Computed values

We ran r²SCAN on V2Pd8NiRu (space group C2/m) (+2.4% uniaxial strain along [010]) and found that its density of states within about 0.4 eV of the Fermi level is 1.069 states/eV per atom, its energy relative to the unstrained cell is 4.082 meV/atom and its uniaxial stress, positive in tension is 3.723 GPa.
When La3YPSbBi2 (space group Pm) is calculated with HSE06, the density of states within about 0.4 eV of the Fermi level is 0.116 states/eV per atom and the energy of mixing from La4PSbBi2 and Y4PSbBi2 in the P2/m structure is 5.652 meV/atom.
We ran AM05 on Al3GaN3As (space group Cm, #8) and found that its density of states within about 0.4 eV of the Fermi level is 0.043 states/eV per atom.
We ran OFR2 on Y3As2Se (space group C2/m, #12) and found that its density of states within about 0.4 eV of the Fermi level is 0.282 states/eV per atom.
We ran TM on In2PTe (space group P4/mmm, #123) and found that its density of states within about 0.4 eV of the Fermi level is 0.260 states/eV per atom.
We ran GGA-PBEsol on ordered Ta0.5Nb1.5Ru3 (space group Amm2, #38) and found that its density of states within about 0.4 eV of the Fermi level is 0.737 states/eV per atom, its shear modulus (Hill average) is 70.86 GPa, its Young's modulus (Hill average) is 194.2 GPa, its highest zone-centre vibration of the computed cell is 250.5 cm⁻¹, its energy of mixing from Ta2Ru3 and Nb2Ru3 in the I4/mmm structure is -0.040 meV/atom and its Poisson's ratio (Hill average) is 0.370.
When Ta5NbIr2Ni4 (space group I4/mmm, #139) is calculated with GGA-PBEsol, the density of states within about 0.4 eV of the Fermi level is 0.901 states/eV per atom, the shear modulus (Hill average) is 76.75 GPa, the Young's modulus (Hill average) is 208.3 GPa, the highest zone-centre vibration of the computed cell is 229.3 cm⁻¹, the energy of mixing from Nb3IrNi2 and Ta3IrNi2 in the P4/mmm structure is -2.182 meV/atom and the Poisson's ratio (Hill average) is 0.357.
We ran r²SCAN on In3Al4P4Sb3 (space group R3m, #160) and found that its density of states within about 0.4 eV of the Fermi level is 0.086 states/eV per atom.
When HfZr2TiN2 (space group Amm2, #38) is calculated with r²SCAN, the density of states within about 0.4 eV of the Fermi level is 0.469 states/eV per atom.
We ran optB86b-vdW on Ti4Co7Ni (space group P2/m) (at 20 GPa) and found that its density of states within about 0.4 eV of the Fermi level is 1.273 states/eV per atom.
We ran GGA-PBEsol on PtPd2Tl (space group C2/m) and found that its density of states within about 0.4 eV of the Fermi level is 0.829 states/eV per atom and its highest zone-centre vibration of the computed cell is 184.2 cm⁻¹.
We ran LDA (VWN) on TiPdSi (space group P-6m2, #187) (lattice fixed to that of ScPdSi) and found that its density of states within about 0.4 eV of the Fermi level is 0.735 states/eV per atom.
When BaSrWAlO6 (space group F-43m, #216) is calculated with SG4, the density of states within about 0.4 eV of the Fermi level is 0.424 states/eV per atom and the energy of mixing from Ba2WAlO6 and Sr2WAlO6 in the Fm-3m structure is 6.330 meV/atom.
When HfRe3S6Te2 (space group P3m1, #156) is calculated with rVV10, the density of states within about 0.4 eV of the Fermi level is 0.766 states/eV per atom, the shear modulus (Hill average) is 12.45 GPa, the Young's modulus (Hill average) is 34.02 GPa, the elastic constant C11 is 69.30 GPa, the elastic constant C12 is 48.20 GPa and the elastic constant C13 is 24.90 GPa.
We ran HSE06 on Sc3S4 (space group C2/m, #12) and found that its density of states within about 0.4 eV of the Fermi level is 0.230 states/eV per atom.
We ran HSE06 on Sc2SiO2 (space group I4/mmm, #139) and found that its density of states within about 0.4 eV of the Fermi level is 0.160 states/eV per atom.
We ran GGA-PBEsol on ZrW2N3 (space group R32, #155) (lattice fixed to that of TiW2N3) and found that its density of states within about 0.4 eV of the Fermi level is 0.310 states/eV per atom.
We ran r²SCAN-L on HfTi2Pt9 (space group P-3m1, #164) and found that its density of states within about 0.4 eV of the Fermi level is 0.615 states/eV per atom.
When Ca4Cu4As2BiSb (space group Imm2, #44) is calculated with r²SCAN+SOC, the density of states within about 0.4 eV of the Fermi level is 0.239 states/eV per atom.
When ScCo2Ag (space group P4/mmm, #123) is calculated with HSE06 (remark: doubtful: it relaxed to a cell whose proportions differ from the given one's by over 8%), the density of states within about 0.4 eV of the Fermi level is 0.443 states/eV per atom, the spin polarisation near the Fermi level is -9.75 %, the highest zone-centre vibration of the computed cell is 262.4 cm⁻¹ and the largest spin moment on one atom is 1.869 μB.
When BaSrRh4Ge2As2 (space group Amm2, #38) is calculated with LDA (VWN), the density of states within about 0.4 eV of the Fermi level is 0.472 states/eV per atom.
We ran GGA-PBEsol on SrZn2InSi (space group C2) and found that its density of states within about 0.4 eV of the Fermi level is 0.235 states/eV per atom and its highest zone-centre vibration of the computed cell is 325.4 cm⁻¹.
We ran r²SCAN-L on PtAlSn (space group F-43m, #216) (remark: doubtful) and found that its density of states within about 0.4 eV of the Fermi level is 0.380 states/eV per atom.
When IrPtRu2Ni4Si4 (space group I4mm) is calculated with TPSS, the density of states within about 0.4 eV of the Fermi level is 0.795 states/eV per atom, the spin polarisation near the Fermi level is -8.08 % and the largest spin moment on one atom is 0.504 μB.
When RbKIn2PbSn (space group Imm2, #44) is calculated with GGA-PBEsol (remark: doubtful), the density of states within about 0.4 eV of the Fermi level is 0.265 states/eV per atom.
When La3Bi6SbAs2 (space group C2/m, #12) (+1% (010) biaxial strain, out-of-plane dimension fixed) is calculated with MVS, the density of states within about 0.4 eV of the Fermi level is 0.555 states/eV per atom.
We ran vdW-DF3-opt2 on In5Ga2N3As4 (space group R3m, #160) and found that its density of states within about 0.4 eV of the Fermi level is 0.152 states/eV per atom.
We ran WC on ordered Sn0.1Ge0.9 (space group Imm2, #44) and found that its density of states within about 0.4 eV of the Fermi level is 0.057 states/eV per atom.
We ran LDA (VWN) on MoIr2Zn (space group Cmmm, #65) and found that its density of states within about 0.4 eV of the Fermi level is 0.540 states/eV per atom.
We ran GGA-PBEsol on NbVRu (space group Cm, #8) and found that its density of states within about 0.4 eV of the Fermi level is 0.921 states/eV per atom, its highest zone-centre vibration of the computed cell is 303.5 cm⁻¹ and its energy of mixing from V2Ru and Nb2Ru in the I4/mmm structure is 42.26 meV/atom.
When La2Fe2Si2C (space group C2/m) is calculated with r²SCAN, the density of states within about 0.4 eV of the Fermi level is 0.487 states/eV per atom and the highest zone-centre vibration of the computed cell is 813.0 cm⁻¹.
We ran GGA-PBEsol on Ba3FeBi2O9 (space group P-3m1) (+6.75% shear strain between [11-20] and [1-100]) and found that its density of states within about 0.4 eV of the Fermi level is 0.180 states/eV per atom, its spin polarisation near the Fermi level is -31.86 %, its largest spin moment on one atom is 2.592 μB, its energy relative to the unstrained cell is 12.19 meV/atom and its shear stress is 3.875 GPa.